DFT results

[HISS] Nb2AuC [P63/mmc, hexagonal]: theoretical band gap = 0.00 eV
[hybrid DFT (HSE06)] Pd6CuNiZn4 [I4/mmm, tetragonal]: theoretical band gap = 0.00 eV
[GW (G₀W₀@r2SCAN)] Ca3ZnO4 [Cmmm, orthorhombic]: theoretical band gap = 4.98 eV
[hybrid DFT (HSE06)] CaO3 [Aea2, orthorhombic]: theoretical band gap = 4.69 eV
[hybrid DFT (HSE06)] MgYAgCu [F-43m, cubic]: theoretical band gap = 0.00 eV
[hybrid DFT (HSE06)] BaLaAuS3 [Cmcm, orthorhombic], on the lattice of BaLaAgS3: theoretical band gap = 2.56 eV
[DFT-PBEsol] TiNbCN [I-4m2]: theoretical band gap = 0.00 eV
[hybrid DFT (HSE06)] Ni5ZnAl2 [Cmmm, orthorhombic]: theoretical band gap = 0.00 eV
[BEEF-vdW] SiGe [Fmmm] (remark: doubtful: the gap is so narrow that the bands may be crossed or inverted): theoretical band gap = 0.10 eV [experiment: Si0.5Ge0.5 (alloy, amorphous): optical gap = 1.43 eV (film, hydrogenated a-Si,Ge:H, about 50 at.% Ge, magnetron sputtered, Tauc plot)]
[hybrid DFT (HSE06)] Hf2Pt2GaSb [I-42d, tetragonal]: theoretical band gap = 1.32 eV
[hybrid DFT (HSE06)] Cs2TaOBr3Cl2 [Fmm2, orthorhombic]: theoretical band gap = 3.17 eV
[hybrid DFT (HSE06)] MgCdZn2O4 [I-4m2, tetragonal], +1% biaxial strain in the (001) plane: theoretical band gap = 1.90 eV
[HSE06+D3(BJ)] Ti2Mo2S5Se3 [P3m1, trigonal], +3.38% shear strain between [11-20] and [1-100]: theoretical band gap = 0.00 eV
[hybrid DFT (HSE06)] Sn5GeSi4C2 [Cm], +2% biaxial strain in the (001) plane: theoretical band gap = 0.00 eV
[hybrid DFT (HSE06)] AlBNP [P3m1], -3% uniaxial strain along [1-100]: theoretical band gap = 1.77 eV
[GW (G₀W₀@HSE06)] zinc metagermanate [R-3, rhombohedral], on the lattice of ZnSnO3: theoretical band gap = 3.32 eV